First-principles data

When the hexagonal PtSb(101̄1)/orthorhombic K₂PtS₂(011) interface is calculated with r²SCAN+rVV10 with HSE06 band edges (remark: this method failed a lab check: a barrier's change between two metals on one substrate), the φBn is 1.35 eV and the φBp is 1.05 eV.